interstitial H in amorphous In2O3 (180-atom sample no. 7) was studied in HSE06 (relaxed in HSE06) + transition-state theory with r2SCAN prefactors (remark: a learned potential made the glass; the activation energy is too high, to judge by measurements), where its Ea(D) of the defect (q = +1, 100–400 °C) equals 1.24 eV and its log10 D0 (cm²/s), q = +1, 100–400 °C equals -1.6.
Within HSE06 (relaxed in HSE06) + transition-state theory with r2SCAN prefactors, interstitial H in a non-crystalline In-Ga-Zn mixed oxide (In:Ga:Zn = 4:1:1 by moles of metal) (number of atoms: 174, sample index: 6) (remark: a learned potential made the glass; the activation energy is too high, to judge by measurements) is found to have an Ea(D) of the defect (q = +1, 100–400 °C) of 1.60 eV and a log10 D0 (cm²/s), q = +1, 100–400 °C of 0.0.
H interstitial in amorphous In-Ga-O (In:Ga = 1:5) (number of atoms: 180, sample index: 4) was studied in DD-PBE0 + transition-state theory with r2SCAN prefactors (remark: a learned potential made the glass; the activation energy is too high, to judge by measurements), where its Ea(D) of the defect (q = +1, 100–400 °C) equals 1.39 eV and its log10 D0 (cm²/s), q = +1, 100–400 °C equals -0.9.
oxygen vacancy in amorphous indium–gallium–zinc oxide (In:Ga:Zn atomic ratio 3:2:1) (number of atoms: 174, sample index: 5) was studied in HISS + transition-state theory with r2SCAN prefactors (remark: a learned potential made the glass; not checked against measurements), where its Ea(D) of the defect (q = +2, 100–400 °C) equals 1.31 eV and its log10 D0 (cm²/s), q = +2, 100–400 °C equals -1.5.
Within DD-PBE0 + transition-state theory with r2SCAN prefactors, amorphous InGaZnO4 with an O vacancy (number of atoms: 168, sample index: 5) (remark: a learned potential made the glass; not checked against measurements; corrected for the glass's own relaxation) is found to have an Ea(D) of the defect (q = +2, 100–400 °C) of 1.19 eV and a log10 D0 (cm²/s), q = +2, 100–400 °C of -1.6.
Within HSE06 + transition-state theory with r2SCAN prefactors, oxygen vacancy in amorphous indium–gallium–zinc oxide (In:Ga:Zn atomic ratio 1:3:6) (number of atoms: 154, sample index: 4) (remark: a learned potential made the glass; not checked against measurements; corrected for the glass's own relaxation) is found to have an Ea(D) of the defect (q = +2, 100–400 °C) of 1.14 eV and a log10 D0 (cm²/s), q = +2, 100–400 °C of -1.1.
interstitial H in amorphous Ga-Zn oxide (Ga:Zn = 1:2) (156-atom sample no. 5) was studied in DD-PBE0 + transition-state theory with r2SCAN prefactors (remark: a learned potential made the glass; the activation energy is too high, to judge by measurements), where its Ea(D) of the defect (q = +1, 100–400 °C) equals 1.39 eV and its log10 D0 (cm²/s), q = +1, 100–400 °C equals -1.7.
an O vacancy in amorphous In-Ga oxide (In:Ga = 1:2) (180-atom sample no. 8) was studied in r2SCAN + transition-state theory (remark: a learned potential made the glass; not checked against measurements; corrected for the glass's own relaxation; a lower path may be missing), where its Ea(D) of the defect (q = +2, 100–400 °C) equals 2.00 eV and its log10 D0 (cm²/s), q = +2, 100–400 °C equals 0.2.
oxygen vacancy in amorphous indium–gallium–zinc oxide (In:Ga:Zn atomic ratio 2:1:3) (number of atoms: 162, sample index: 4) was studied in HISS + transition-state theory with r2SCAN prefactors (remark: a learned potential made the glass; not checked against measurements; corrected for the glass's own relaxation), where its Ea(D) of the defect (q = +2, 100–400 °C) equals 1.86 eV and its log10 D0 (cm²/s), q = +2, 100–400 °C equals -1.4.
oxygen vacancy in amorphous indium–gallium–zinc oxide (In:Ga:Zn atomic ratio 10:1:1) (number of atoms: 177, sample index: 2) was studied in r2SCAN + transition-state theory (remark: a learned potential made the glass; not checked against measurements), where its Ea(D) of the defect (q = +2, 100–400 °C) equals 1.20 eV and its log10 D0 (cm²/s), q = +2, 100–400 °C equals -2.2.
oxygen vacancy in amorphous indium–gallium–zinc oxide (In:Ga:Zn atomic ratio 1:1:4) (number of atoms: 156, sample index: 2) was studied in HISS + transition-state theory with r2SCAN prefactors (remark: a learned potential made the glass; not checked against measurements; corrected for the glass's own relaxation), where its Ea(D) of the defect (q = +2, 100–400 °C) equals 1.91 eV and its log10 D0 (cm²/s), q = +2, 100–400 °C equals 1.0.
interstitial H in amorphous In-Ga-Zn oxide (In:Ga:Zn = 5:1:3) (168-atom sample no. 3) was studied in DD-PBE0 + transition-state theory with r2SCAN prefactors (remark: a learned potential made the glass; the activation energy is too high, to judge by measurements), where its Ea(D) of the defect (q = +1, 100–400 °C) equals 1.23 eV and its log10 D0 (cm²/s), q = +1, 100–400 °C equals -2.0.
an O vacancy in amorphous In-Zn oxide (In:Zn = 1:3) (153-atom sample no. 5) was studied in HSE06 + transition-state theory with r2SCAN prefactors (remark: a learned potential made the glass; not checked against measurements), where its Ea(D) of the defect (q = +2, 100–400 °C) equals 1.16 eV and its log10 D0 (cm²/s), q = +2, 100–400 °C equals -0.5.
H interstitial in amorphous In-Zn-O (In:Zn = 1:5) (number of atoms: 150, sample index: 2) was studied in DD-PBE0 + transition-state theory with r2SCAN prefactors (remark: a learned potential made the glass; the activation energy is too high, to judge by measurements), where its Ea(D) of the defect (q = +1, 100–400 °C) equals 1.25 eV and its log10 D0 (cm²/s), q = +1, 100–400 °C equals -1.3.
Within HSE06 + transition-state theory with r2SCAN prefactors, H interstitial in amorphous In-Ga-O (In:Ga = 2:1) (mean over samples) (remark: a learned potential made the glass; the activation energy is too high, to judge by measurements) is found to have an Ea(D) of the defect (q = +1, 100–400 °C) of 1.30 eV.
Within HISS + transition-state theory with r2SCAN prefactors, interstitial H in a non-crystalline In-Ga-Zn mixed oxide (In:Ga:Zn = 2:3:1 by moles of metal) (number of atoms: 174, sample index: 6) (remark: a learned potential made the glass; the activation energy is too high, to judge by measurements) is found to have an Ea(D) of the defect (q = +1, 100–400 °C) of 1.45 eV and a log10 D0 (cm²/s), q = +1, 100–400 °C of -1.6.
interstitial H in a non-crystalline In-Ga-Zn mixed oxide (In:Ga:Zn = 1:2:1 by moles of metal) (number of atoms: 171, sample index: 1) was studied in HSE06 (relaxed in HSE06) + transition-state theory with r2SCAN prefactors (remark: a learned potential made the glass; the activation energy is too high, to judge by measurements), where its Ea(D) of the defect (q = +1, 100–400 °C) equals 1.38 eV and its log10 D0 (cm²/s), q = +1, 100–400 °C equals -0.5.
Within HSE06 (relaxed in HSE06) + transition-state theory with r2SCAN prefactors, H interstitial in amorphous In-Ga-O (In:Ga = 3:1) (number of atoms: 180, sample index: 4) (remark: a learned potential made the glass; the activation energy is too high, to judge by measurements) is found to have an Ea(D) of the defect (q = +1, 100–400 °C) of 1.01 eV and a log10 D0 (cm²/s), q = +1, 100–400 °C of -2.0.
Within r2SCAN + transition-state theory, H interstitial in amorphous Ga-Zn-O (Ga:Zn = 1:5) (number of atoms: 150, sample index: 1) (remark: a learned potential made the glass; the activation energy is too high, to judge by measurements) is found to have an Ea(D) of the defect (q = +1, 100–400 °C) of 1.30 eV and a log10 D0 (cm²/s), q = +1, 100–400 °C of -0.8.
V_O in amorphous Ga-Zn-O (Ga:Zn = 1:1 at. ratio) (number of atoms: 162, sample index: 1) was studied in DD-PBE0 + transition-state theory with r2SCAN prefactors (remark: a learned potential made the glass; not checked against measurements), where its Ea(D) of the defect (q = +2, 100–400 °C) equals 1.90 eV and its log10 D0 (cm²/s), q = +2, 100–400 °C equals -1.6.
Within HSE06 (relaxed in HSE06) + transition-state theory with r2SCAN prefactors, interstitial H in amorphous In-Ga-Zn oxide (In:Ga:Zn = 5:1:6) (162-atom sample no. 2) (remark: a learned potential made the glass; the activation energy is too high, to judge by measurements) is found to have an Ea(D) of the defect (q = +1, 100–400 °C) of 0.87 eV and a log10 D0 (cm²/s), q = +1, 100–400 °C of -2.4.
Within HISS + transition-state theory with r2SCAN prefactors, interstitial H in amorphous Ga-Zn oxide (Ga:Zn = 2:1) (168-atom sample no. 1) (remark: a learned potential made the glass; the activation energy is too high, to judge by measurements; the highest saddle's energy is only estimated) is found to have an Ea(D) of the defect (q = +1, 100–400 °C) of 1.59 eV and a log10 D0 (cm²/s), q = +1, 100–400 °C of 0.2.
H interstitial in amorphous In-Ga-O (In:Ga = 1:1) (number of atoms: 180, sample index: 7) was studied in r2SCAN + transition-state theory (remark: a learned potential made the glass; the activation energy is too high, to judge by measurements), where its Ea(D) of the defect (q = +1, 100–400 °C) equals 1.60 eV and its log10 D0 (cm²/s), q = +1, 100–400 °C equals -0.8.
V_O in amorphous In-Zn-O (In:Zn = 2:1 at. ratio) (number of atoms: 168, sample index: 4) was studied in DD-PBE0 + transition-state theory with r2SCAN prefactors (remark: a learned potential made the glass; not checked against measurements), where its Ea(D) of the defect (q = +2, 100–400 °C) equals 1.16 eV and its log10 D0 (cm²/s), q = +2, 100–400 °C equals -1.0.
H interstitial in amorphous In-Zn-O (In:Zn = 5:1) (number of atoms: 174, sample index: 6) was studied in HISS + transition-state theory with r2SCAN prefactors (remark: a learned potential made the glass; the activation energy is too high, to judge by measurements; the highest saddle's energy is only estimated), where its Ea(D) of the defect (q = +1, 100–400 °C) equals 1.29 eV and its log10 D0 (cm²/s), q = +1, 100–400 °C equals -1.1.
Within HSE06 + transition-state theory with r2SCAN prefactors, interstitial H in amorphous In-Ga-Zn oxide (In:Ga:Zn = 1:1:2) (mean over samples) (remark: a learned potential made the glass; the activation energy is too high, to judge by measurements) is found to have an Ea(D) of the defect (q = +1, 100–400 °C) of 1.20 eV.
interstitial H in non-crystalline Ga2O3 (mean over samples) was studied in r2SCAN + transition-state theory (remark: a learned potential made the glass; the activation energy is too high, to judge by measurements), where its Ea(D) of the defect (q = +1, 100–400 °C) equals 1.27 eV.
Within r2SCAN + transition-state theory, oxygen vacancy in amorphous indium–gallium–zinc oxide (In:Ga:Zn atomic ratio 1:4:1) (number of atoms: 174, sample index: 1) (remark: a learned potential made the glass; not checked against measurements; corrected for the glass's own relaxation; a lower path may be missing) is found to have an Ea(D) of the defect (q = +2, 100–400 °C) of 2.04 eV and a log10 D0 (cm²/s), q = +2, 100–400 °C of -3.2.
Within HSE06 (relaxed in HSE06) + transition-state theory with r2SCAN prefactors, oxygen vacancy in amorphous indium–gallium–zinc oxide (In:Ga:Zn atomic ratio 1:3:2) (number of atoms: 168, sample index: 1) (remark: a learned potential made the glass; not checked against measurements; corrected for the glass's own relaxation) is found to have an Ea(D) of the defect (q = +2, 100–400 °C) of 1.65 eV and a log10 D0 (cm²/s), q = +2, 100–400 °C of -1.5.
Within HISS + transition-state theory with r2SCAN prefactors, oxygen vacancy in amorphous indium–gallium–zinc oxide (In:Ga:Zn atomic ratio 2:1:1) (number of atoms: 171, sample index: 8) (remark: a learned potential made the glass; not checked against measurements) is found to have an Ea(D) of the defect (q = +2, 100–400 °C) of 1.59 eV and a log10 D0 (cm²/s), q = +2, 100–400 °C of -2.1.